{"formula": "Al_5 cluster on Si(111):H with each top-layer Si atom bonded to one H", "case": "before reaction with the surface", "xc": "r²SCAN+rVV10", "remark": "this method missed its lab check; a larger cell may hold a lower, longer shape; rests on an intact structure that is metastable against reacting with the surface; the heaped form may be barely stable, or a saddle", "energy of the heaped or upright form less the flat-lying form [eV]": -0.11}